Computed values

[rev-vdW-DF2] the reaction SiH3CH3* → CH3* + SiH3* on Si-terminated TaSi2(10-12) precovered with 3.9 N(CH3)2 per nm², 1.53 nm² cell (remark: not checked against measurements; an adsorbed state may be short-lived; the surface itself rearranges; the layer rearranges into a higher form than its reference, and a lower one may exist): reaction energy (each species adsorbed separately) = 0.04 eV
[PBEsol on rescaled r2SCAN geometries] PtSi [Pnma], free-standing 0.95 nm diameter [001] nanowire, 28 atoms per repeat, as Pt14Si14, 300 K, current along the wire (remark: not checked against measurements; partly reconstructed from the ideal cut): ballistic conductance (Fermi level shifted by -0.2 eV) = 1.83 G₀, ballistic conductance (Fermi level shifted by -0.1 eV) = 1.33 G₀, ballistic conductance (Fermi level shifted by +0.1 eV) = 2.90 G₀, ballistic conductance (Fermi level shifted by +0.2 eV) = 1.78 G₀
[harmonic transition-state theory on r2SCAN+rVV10//rev-vdW-DF2] the reaction cyclo[C(CHO)CHCHCHCH]* + O* → cyclo[C(CO)CHCHCHCH]* + OH* on Pt(111) (remark: the same calculation in rev-vdW-DF2 missed its lab check on barriers): log10 of the forward rate constant in s⁻¹ (200 °C, per site at unit coverages) = -0.8, log10 of the forward rate constant in s⁻¹ (300 °C, per site at unit coverages) = 1.6, log10 of the forward rate constant in s⁻¹ (400 °C, per site at unit coverages) = 3.4, log10 of the backward rate constant in s⁻¹ (300 °C, per site at unit coverages) = -2.1
[LAK on r2SCAN geometries] non-crystalline In-Zn oxide of metal composition In:Zn = 5:1, In atom (bonded to 6 O; 3.39 Å from the defect) at interstitial H (charge -1; as H on metal; nearest metals In at 1.8 Å, In at 1.9 Å, In at 2.1 Å, Zn at 3.1 Å and In at 3.4 Å) (remark: such values missed their lab check, which had only other elements; a learned potential made the glass; the structure isn't a minimum in HSE06; usually not the lowest form at this charge): quadrupole coupling C_Q of ¹¹⁵In = 177 MHz
[r2SCAN with a full core hole] amorphous In-Ga-Zn oxide (In:Ga:Zn = 3:2:1), O atom (neighbours Ga at 1.88 Å (which has 4 O), Ga at 1.95 Å (3 O), Zn at 2.01 Å (5 O), In at 2.32 Å (5 O); 2.52 Å from the defect) at an O vacancy (charge 0; the missing O was bonded to 2 In, 1 Ga and 1 Zn; nearest metals Zn at 1.5 Å, Ga at 1.7 Å, In at 2.2 Å, In at 2.7 Å and In at 3.2 Å), 1 eV broadening, energy scale calibrated to ZnO's measured peak (remark: such values missed their lab check; a learned potential made the glass): onset of the O K-edge absorption (where the cross-section reaches 0.25 Mb) = 531.96 eV, centroid of the O K-edge absorption (over 528 to 548 eV) = 538.62 eV, peak energy of the O K-edge absorption (1st of 2 peaks) = 535.8 eV, peak energy of the O K-edge absorption (2nd of 2 peaks) = 540.2 eV
[r2SCAN] β-Ga2O3 (C2/m) with Re on 4.17% of the Ga sites (1.6×10²¹ cm⁻³), periodic array of neutral dopants, site beside 6 O, at the undoped r2SCAN lattice, site symmetry m (remark: not checked against measurements; dopant states pin the Fermi level, so the carrier count is an estimate): change from spin-orbit coupling in the Fermi level's depth in the band (undoped host with as many electrons in rigid bands) = 0.000 eV
[rev-vdW-DF2] a bilayer of ZrSSe (S-Zr-Se from the bottom) on ZrSSe (Se-Zr-S from the bottom) sliding from AcB CaB to AcB AbC stacking, sites lettered from the bottom, anions in capitals (remark: not checked against measurements; sensitive to the choice of valence shells): energy of a shear domain wall (Frenkel-Kontorova model) = 0.605 eV/nm, energy of a tensile domain wall (Frenkel-Kontorova model) = 0.955 eV/nm, width of a tensile domain wall (Frenkel-Kontorova model) = 7.17 nm
[HSE06] diamond cubic elemental silicon, platinum-boron pair (PtSi–BSi), spin-polarized, total moment 0 μB at charge state +1 and 1 μB at charge state 0 (remark: such values missed their lab check): emission width at 0 K (electron capture at charge +1) = 0.10 eV, emission width at 0 K (hole capture at charge 0) = 0.09 eV
[optB88-vdW//rev-vdW-DF2] the reaction cyclo[CH(O)CHCHCHCHCH]* + O* → cyclo[CCHCH(O)CHCHCH]* + OH* on W(110) (remark: not checked against measurements): reaction energy (each species adsorbed separately) = 0.83 eV
[DD-r2SCAN + one-dimensional multiphonon theory with HSE06 coupling] beta-trisilicon tetranitride, phosphorus-phosphorus pair (PSi–PSi), spin-polarized, total moment 1 μB at charge state -1 and 0 μB at charge state -2 (remark: it has rearranged away from the named sites; one charge is never the lowest (negative U); such values missed their lab check badly, and real capture can be far faster): direct multiphonon capture cross-section at 300 K (electron capture at charge -1) = 6e-20 cm²
[r2SCAN with semicore states] non-crystalline In–Ga–Zn oxide with [In]:[Ga]:[Zn] = 2:1:2, O atom (bonded to 2 In and 2 Zn at 1.99 to 2.19 Å), sample 6, generated by quenching, no defect introduced (remark: such values missed their lab check; a learned potential made the glass): quadrupole coupling C_Q of ¹⁷O = 1.63 MHz
[DD-PBE0 on HSE06 geometries] MgO [Fm-3m], F on O's site next to a vacancy of Mg, charge 0, spin 1/2, about C4v symmetry, nucleus: Mg with 6 O at 2.04 to 2.15 Å, 2.15 Å from the atom with the most spin, mean of 4 alike (remark: HSE06, which gave the structure, may spread the hole too far; the isotropic part lacks core polarization): isotropic ²⁵Mg hyperfine coupling a = 2.03 MHz, axial ²⁵Mg hyperfine coupling b (A∥ = a + 2b) = -0.25 MHz